First-principles data

When K2AgF4 [P21/c] is calculated with DFT (r2SCAN), the particle elongation (Gibbs–Wulff construction) is 1.06, the equilibrium morphology flatness is 1.1, the surface area fraction of the dominant form on the equilibrium crystal shape is 34 %, the surface energy weighted by Wulff facet area fractions is 0.26 J m⁻², the energy of formation for a particle 5 nanometres in size is -2.256 eV/atom and the ECS sphericity is 0.868.

When ZrMn₆Ge₆ [P6/mmm] is calculated with DFT (r2SCAN), the particle elongation (Gibbs–Wulff construction) is 1.09, the equilibrium morphology flatness is 1, the surface energy weighted by Wulff facet area fractions is 1.494 J m⁻², the energy of formation for a particle 5 nanometres in size is -0.118 eV/atom and the ECS sphericity is 0.96.

We ran r²SCAN+rVV10 on La₇Ir₅ [C2/m] and found that its particle elongation (Gibbs–Wulff construction) is 1.05, its equilibrium morphology flatness is 1.1, its surface area fraction of the dominant form on the equilibrium crystal shape is 25 %, its surface energy weighted by Wulff facet area fractions is 1.039 J m⁻², its energy of formation for a particle 5 nanometres in size is -0.459 eV/atom and its ECS sphericity is 0.93.

When MnFe₁₄Al [Cmmm] is calculated with DFT (r2SCAN), the particle elongation (Gibbs–Wulff construction) is 1.016, the equilibrium morphology flatness is 1.02, the surface energy weighted by Wulff facet area fractions is 2.35 J m⁻², the energy of formation for a particle 5 nanometres in size is 0.202 eV/atom and the ECS sphericity is 0.97.